HSE06 ΔSCF on r²SCAN geometries gives the nearest metal to an H on metal at an O vacancy holding two H (charge 0) in glassy Ga$_2$O$_3$ (remark: not checked against measurements; a learned potential made the glass) a core-level Ga 2p binding-energy shift (relative to its element's mean in the defect-free film, mean over 8 sites where that is Ga) of 0.06 eV, a core-level Ga 2p binding-energy shift (relative to its element's mean in the defect-free film, lowest of 8 sites where that is Ga) of -0.47 eV, a core-level Ga 2p binding-energy shift (relative to its element's mean in the defect-free film, highest of 8 sites where that is Ga) of 0.61 eV and a scatter (1σ) of the core-level Ga 2p binding-energy shift (over 8 sites where that is Ga) of 0.34 eV.
(RPA+rSE)@PBEsol//r²SCAN+rVV10 gives the reaction H(surface) + HI(g) → I(surface) + H2(g) on H-terminated Ge(111) (one H per top Ge atom) with 2.4 H per nm² replaced by I (1.25 nm² cell) (remark: r2SCAN+rVV10 missed its lab check on metals) a mean reaction energy (from zero up to this coverage) of -1.10 eV.
PBEsol (partly with r²SCAN force constants) + T-matrix and Boltzmann transport predicts that a germanium atom occupying an arsenic lattice site in aluminum arsenide AlAs (charge -1, no free-carrier scattering, 1e20 defects/cm³) (remark: the same calculation in r2SCAN missed its lab check on dopants that give free carriers; the defect's scattering is probably a little low; the change in the bonds probably reaches beyond the atoms calculated) has a reduction of the lattice thermal conductivity at 300 K of 15 % and an added thermal resistivity at 300 K of 2.4 m K/kW.
B2GP-PLYP-D3(BJ)//ωB97X-D3(BJ) gives the gas-phase dissociative electron attachment e⁻ + RhMeF → RhMe + F⁻ (remark: not checked against measurements; a ground state's spin is unsure) a thermochemical threshold energy at 0 K of 0.42 eV.